Task: estimate the r2SCAN result for C on Si's site near the interface of SiO2 on the polar faces of 4H-SiC (model 3) (0.8 Å into the 4H-SiC from interface 1, the Si face, (0001), of 4H-SiC against SiO2, at a site bonded to 3 C + 1 O) (remark: one site in one model; one charge is only metastable; the same calculation in HSE06 missed its lab check).
Answer: +1/0 trap level above the valence band edge of 4H-SiC -0.30 eV and -1/-2 trap level above the valence band edge of 4H-SiC 2.65 eV